Calculated properties

Sc5Pt9Si7 (P-6, hexagonal), r2SCAN structure by PBEsol + Boltzmann transport with a constant mean free path (remark: not checked against measurements) => transverse Lorentz-force magnetoresistance Δρ/ρ (mean over three axes, B × MFP = 100 T nm) 1.1 %, transverse Lorentz-force magnetoresistance Δρ/ρ (mean over three axes, B × MFP = 1000 T nm) 51 %, longitudinal orbital MR (three-axis average, field × mean free path = 100 T nm) 0.55 %, longitudinal orbital MR (three-axis average, field × mean free path = 1000 T nm) 23 %
La7Ir3 (P63mc, hexagonal), r2SCAN structure by HSE06 + Boltzmann transport with a constant mean free path (remark: not checked against measurements) => transverse Lorentz-force magnetoresistance Δρ/ρ (mean over three axes, B × MFP = 100 T nm) 6.9 %, transverse Lorentz-force magnetoresistance Δρ/ρ (mean over three axes, B × MFP = 1000 T nm) 130 %, longitudinal orbital MR (three-axis average, field × mean free path = 100 T nm) 2.6 %, longitudinal orbital MR (three-axis average, field × mean free path = 1000 T nm) 32 %